crystal  space group  system  theory  Sn isomer shift relative to CaSnO3 or SnO2 [mm/s]  ΔEQ(Sn) [mm/s]  principal EFG component Vzz at the Sn site [×10²¹ V/m²]  Sn-site field-gradient asymmetry parameter
Nb5SnSe8  C2/m  119Sn Mössbauer effect  DFT-r2SCAN  3.62  2.23  -26.6  0.26
SnIrBa  P21/c  119Sn Mössbauer effect  DFT-r2SCAN  1.81  -2.07  22.8  0.79
SnMgBa  P4/nmm  119Sn Mössbauer effect  DFT-r2SCAN  1.86  -0.28  3.42  0.00
Rb3Sn2I5Br2  I4/mmm  119Sn Mössbauer spectrum  r2SCAN+rVV10  3.88  0.09  -1.10  0.00